First-principles data

In the lab, SrZrO3 (Pnma) shows a Poisson's ratio of 0.25. In the lab, SrZrO3 (perovskite, Pnma) shows a Young's modulus of 170 GPa. When cubic SrZrO3 (Pm-3m) is calculated with PET-MAD-S 1.6 (machine-learned potential), the shear modulus (Hill average) is 93.80 GPa, the Young's modulus (Hill average) is 235.0 GPa, the elastic constant C11 is 331.9 GPa, the elastic constant C12 is 71.27 GPa, the elastic constant C44 is 75.09 GPa and the Poisson's ratio (Hill average) is 0.252.
When HfZrCN (P4/mmm) is calculated with PET-OMat-S (machine-learned potential), the shear modulus (Hill average) is 166.1 GPa, the Young's modulus (Hill average) is 404.1 GPa, the elastic constant C11 is 449.1 GPa, the elastic constant C12 is 156.4 GPa, the elastic constant C13 is 103.4 GPa and the elastic constant C33 is 513.9 GPa.
When BaSr₂Zr₃O₉ (P4/mmm) is calculated with rigid-ion Morse (force field), the shear modulus (Hill average) is 101.4 GPa, the Young's modulus (Hill average) is 256.4 GPa, the elastic constant C11 is 391.5 GPa, the elastic constant C12 is 76.47 GPa, the elastic constant C13 is 75.50 GPa and the elastic constant C33 is 392.0 GPa.
When Fe5Co4Pt (P4/mmm) is calculated with SevenNet-l3i5 (machine-learned potential), the shear modulus (Hill average) is 83.88 GPa, the Young's modulus (Hill average) is 222.2 GPa, the elastic constant C11 is 286.8 GPa, the elastic constant C12 is 139.3 GPa, the elastic constant C13 is 193.8 GPa and the elastic constant C33 is 284.4 GPa.
When Ga4Te2SeS (P3m1) is calculated with PET-OMAD-S+D3(BJ) (machine-learned potential), the shear modulus (Hill average) is 21.71 GPa, the Young's modulus (Hill average) is 54.41 GPa, the elastic constant C11 is 85.23 GPa, the elastic constant C12 is 26.92 GPa, the elastic constant C13 is 16.19 GPa and the elastic constant C33 is 53.35 GPa.
We ran PET-MAD-S 1.6 (machine-learned potential) on Ti₂HfCN₂ (C2/c) and found that its shear modulus (Hill average) is 159.2 GPa, its Young's modulus (Hill average) is 390.5 GPa, its highest zone-centre vibration of the computed cell is 663.4 cm⁻¹ and its energy relative to the Imm2 order is -3.215 meV/atom.
When SnGe₂TiO₈ (Cmm2) is calculated with rigid-ion Morse (force field), the shear modulus (Hill average) is 142.9 GPa and the Young's modulus (Hill average) is 359.9 GPa.
We ran PET-OMAD-S (machine-learned potential) on In₇Sb₅As₂ (R3m) and found that its shear modulus (Hill average) is 20.92 GPa, its Young's modulus (Hill average) is 54.08 GPa, its elastic constant C11 is 74.69 GPa, its elastic constant C12 is 26.60 GPa, its elastic constant C13 is 26.85 GPa and its elastic constant C33 is 81.31 GPa.